Simulation summary

r²SCAN on HSE06 geometries predicts that the indium-lithium pair (In_{Hf}–Li_{i}) in monoclinic HfO2 (P2_1/c, no. 14) (charge +1, spin 1/2, about C1 symmetry, nucleus: Hf with 7 O at 2.07 to 2.19 Å, 2.16 Å from the atom with the most spin) (remark: the isotropic part lacks core polarization) has an A_iso(¹⁷⁷Hf) of -18.7 MHz and a ¹⁷⁷Hf anisotropic hyperfine parameter b (A∥ = a + 2b) of -0.60 MHz.
HSE06 hybrid DFT gives the fluorine-fluorine pair (F_{O}–F_{O}) in ordered Hf0.5Zr0.5O2 (Pc, no. 7) (polar orthorhombic phase, Hf and Zr in alternate (001) planes, charge -1, spin 1/2, on the O site with 1 Hf and 2 Zr at a mean 2.11 Å and the O site with 1 Hf and 2 Zr at a mean 2.11 Å, about C1 symmetry, nucleus: Hf with 7 O at 2.04 to 2.23 Å, 3.5 Å from the atom with the most spin) (remark: hardly checked against measurements for such a metal; this charge is never the stable one; the isotropic part lacks core polarization) an A_iso(¹⁷⁷Hf) of -10.3 MHz and a ¹⁷⁷Hf anisotropic hyperfine parameter b (A∥ = a + 2b) of 2.33 MHz.
r²SCAN on HSE06 geometries gives the aluminum-vacancy pair (Al_{Si}–V_{O}) in hafnon (HfSiO4) (charge 0, spin 1/2, about Cs symmetry, nucleus: Hf with 7 O at 2.05 to 2.24 Å, 3.64 Å from the atom with the most spin) (remark: the isotropic part lacks core polarization) an A_iso(¹⁷⁷Hf) of 76.5 MHz and a ¹⁷⁷Hf anisotropic hyperfine parameter b (A∥ = a + 2b) of 8.82 MHz.